We ran r²SCAN on Zr at the fcc Cu Σ9 (221)[1-10] symmetric tilt GB (substituting for Cu 1.6 Å from the boundary plane, one solute atom per 0.77 nm²) (remark: this method missed its lab check) and found that its segregation energy from a substitutional site in bulk Cu (negative if bound) is -0.39 eV.